First-principles data

formula  system  method  remark  ΔE_vac (adsorbate-covered minus adsorbate-free surface) [eV]
amorphous Al2O3 with 7.2 F per nm²  intact adsorbed iPrOH, coverage 0.90 per nm²  r²SCAN on r²SCAN+rVV10 geometries  one small patch, and a learned potential made the glass; the surface is metastable, as it has a lower form  -1.16
amorphous InGaZnO4 with 6.9 OH groups/nm²  reacted HCl (split into Cl (on In) and H (on O)), adsorbed at a surface density of 0.86 × 10¹⁴ per cm²  r²SCAN on r²SCAN+rVV10 geometries  one small patch, and a learned potential made the glass; the surface is metastable, as it has a lower form; other products may be lower  0.41
OH-terminated m-HfO2(-111) (terminal OH: 2.3 nm⁻², bridging OH: 2.3 nm⁻²)  adsorbed product of the step O-H* + MoF6 → O-MoF5* + HF, adsorbed at a surface density of 0.76 × 10¹⁴ per cm²  r²SCAN on r²SCAN+rVV10 geometries  the product may have lower forms  0.81
a-SiO2 with CH3 bonded to surface Si at 4.1 groups/nm²  reacted NF3 (split into CH3F2N (with CH3 from the slab, with no bond to the surface) and F (on Si)), adsorbed at a surface density of 0.69 × 10¹⁴ per cm²  r²SCAN on r²SCAN+rVV10 geometries  one small patch, and a learned potential made the glass; other products may be lower  0.02